First-principles data

Within r2SCAN meta-GGA, the complex formed by a nitrogen interstitial and a silicon-for-hafnium substitution in monoclinic HfO2 (P21/c, #14) (charge -1, on the O site with 4 Hf at 2.14 to 2.25 Å, atom: O with 1 N at 1.45 Å and 2 Hf at 2.06 to 2.09 Å, 1.5 Å from the defect) is found to have a ground-state partial charge on oxygen from Bader analysis of -0.91 e and an O Bader charge variation ΔQ with respect to the perfect lattice of 0.44 e.

A silicon–oxygen divacancy in alpha-quartz SiO2 (P3221, #154) (charge -2) was studied in r2SCAN meta-GGA, where its net atomic charge from Bader analysis for one O atom 4.7 Å from the center of the defect equals -1.59 e, its net atomic charge from Bader analysis for one O atom 4.8 Å from the center of the defect equals -1.61 e, its net atomic charge from Bader analysis for one Si atom 4.9 Å from the center of the defect equals 3.23 e, its net atomic charge from Bader analysis for one O atom 5.6 Å from the center of the defect equals -1.61 e, its net atomic charge from Bader analysis for one O atom 6.0 Å from the center of the defect equals -1.62 e and its net atomic charge from Bader analysis for one Si atom 6.2 Å from the center of the defect equals 3.22 e.

Within r2SCAN meta-GGA, a carbon interstitial in α-Al2O3 (R-3c, #167) (charge 0, atom: O with 1 C at 1.31 Å and 2 Al at 1.78 to 2.20 Å, 1.3 Å from the defect) is found to have a ground-state partial charge on oxygen from Bader analysis of -1.37 e and an O Bader charge variation ΔQ with respect to the perfect lattice of 0.30 e.